DFT results

Calculations on monoclinic HfGe2Si3N8 in Pm, monoclinic with r2SCAN meta-GGA yield an electron effective mass m* of 0.41 m_e. Calculations on monoclinic Sc3InAlN5 in Cm, monoclinic ((100) in-plane biaxial strain of +3.6%, no out-of-plane cell relaxation) with r2SCAN meta-GGA yield an electron effective mass m* of 0.50 m_e.